Simulation summary

When a Ga atom (bonded to 4 O at 1.83 to 1.86 Å) in a-InGaZnO4 (cooling rate 3 K/ps) (defect-free quenched configuration #5) is calculated with LAK on r²SCAN geometries (remark: such values missed their lab check; a learned potential made the glass; the sign means little, as η is near 1), the C_Q(⁷¹Ga) is -10.3 MHz.